HISS run on cubic PdAgTl2Cl6 (Fm-3m) finished: density of states within about 0.4 eV of the Fermi level = 0.233 states/eV per atom
DFT (PBEsol) run on orthorhombic WMo2Ge6 (Immm) finished: formation energy = -0.2 eV/atom
r2SCAN meta-GGA run on trigonal Cd3HgSe3Te (P3m1), Sb at the Cd position (Sb_Cd) (site 1 of 3), Sb doping level: 8.33% finished: lattice constant a = 4.443 Å, lattice constant c = 14.47 Å, mean distance from the doped site to its 4 nearest neighbours = 2.902 Å, change in volume per atom = 1.398 %
r²SCAN+rVV10 run on monoclinic Ge3Sb2Se2Te4 (Cm) finished: lattice constant a = 7.115 Å, lattice constant b = 4.108 Å, lattice constant c = 21.11 Å
r²SCAN+D3(BJ)-ATM run on In3Ga3Al2N8 (Pm), neutral N vacancy (site 2 of 8), 32-atom cell, from the pure elements (remark: doubtful: it includes the strain energy of another functional's geometry) finished: formation energy = 3.6 eV
optB88-vdW run on monoclinic tantalum tetratelluride (C2/c), Ag at the Ta position (Ag_Ta), 1-in-6 replacement finished: computed gap between filled and empty levels = 0.000 eV
PBEsol+DMFT run on Pd4AsN7 (R3) finished: largest lasting moment of a d shell in the paramagnet = 0.012 μB, largest instantaneous moment of a d shell = 0.865 μB
r2SCAN meta-GGA run on Ag2In2TeS3 (C2) finished: mean distance from Te to its 4 nearest neighbours = 2.781 Å, mean distance from S to its 4 nearest neighbours = 2.535 Å